DFT results

Compound	Case	Functional	Remark	Energy of interstitial H above the most favourable H configuration there [eV]
H diffusion along the coincidence-site-lattice interface between Mo(110) and Ti(0001)	matched at 15:14 surface cells, rotated by 0.4°, Ti strained by 1.4% and -0.6%	DFT-r2SCAN	this method missed its lab check; an idealized interface; the defect probably lies lower away from the interface; a lower structure of the clean boundary exists	0.00